DFT results

Calculations on MgSSe5Zn5 in Pm, no. 6 with DFT-r2SCAN yield a CBM effective mass of 0.15 mₑ.
Calculations on As2BrISr4 in R-3m, no. 166 with DFT-r2SCAN yield a CBM effective mass of 0.44 mₑ.
Calculations on CaAl2C2 (calcium aluminum carbide) in P-3m1, no. 164 with DFT-r2SCAN yield a CBM effective mass of 0.39 mₑ.
Calculations on SrY2Te4 (strontium yttrium telluride) in P2/m, no. 10 with DFT-r2SCAN yield a CBM effective mass of 0.39 mₑ.
Calculations on Cd2Mg2S3Te in Pm, no. 6 with DFT-r2SCAN yield a CBM effective mass of 0.21 mₑ.
Calculations on AgAl2LiSe3Te in P1, no. 1 with PBEsol+D3(BJ) yield a CBM effective mass of 0.18 mₑ.
With TASK, we obtain for GeIn2MgN4 in I-42m, no. 121 a CBM effective mass of 0.18 mₑ.
With DFT-r2SCAN, we obtain for SrNb2S6 (strontium niobium sulfide) in C2/m, no. 12 a CBM effective mass of 0.98 mₑ.
Calculations on tetragonal LiYO2 in I41/amd with DFT-PBEsol yield a CBM effective mass of 0.48 mₑ.
Calculations on YBi3S4Se2 in Pm with r²SCAN+D3(BJ) yield a CBM effective mass of 0.31 mₑ.
With DFT-PBEsol, we obtain for AsCl6MgTl in P312, no. 149 a CBM effective mass of 1.53 mₑ.
With BLYP, we obtain for LiBaAs (lithium barium arsenide) in P63/mmc, no. 194 (remark: doubtful) a CBM effective mass of 0.24 mₑ.